Crystal  Space group  Theory  √⟨u²⟩ per Cartesian component for Mg at 0 K [Å]  √⟨u²⟩ per Cartesian component for V at 0 K [Å]  √⟨u²⟩ per Cartesian component for O at 0 K [Å]
Mg5VO6  C2/m  r2SCAN+U  0.047  0.036  0.051